DFT results

DFT (LDA) gives VW₂N₃ (vanadium tungsten nitride) [R32] (-1.2% isotropic strain within the (0001) plane) a lattice constant a of 4.802 Å, a lattice constant c of 16.68 Å, a density of 13.77 g/cm³, a mean distance to the nearest neighbour of 2.097 Å, a shortest distance from V to its first shell of neighbours of 2.084 Å and a longest distance from V to its first shell of neighbours of 2.098 Å.
MEAM (force field) predicts that Co₃Cu intermetallic [P3̄m1] (remark: without LO-TO splitting) has a top optical phonon of 267 cm⁻¹.
DFT-PBE gives InAlS₃ (indium aluminum sulfide) [P6₃/mmc] a mean electron mass of 0.13 electron masses.
DFT (LDA) gives Al₃AsP₂ [P3m1] a transverse speed of sound in a polycrystal of 4.025 km/s and an elastic Debye temperature of 484.9 K.